First-principles data

Within HSE06 hybrid DFT, rhombohedral SnBiSbTe4 [R3m, No. 160] is found to have a calculated energy gap of 0.49 eV.
trigonal InAlPSb [P3m1, No. 156] was studied in DFT (PBEsol), where its calculated energy gap equals 0.00 eV.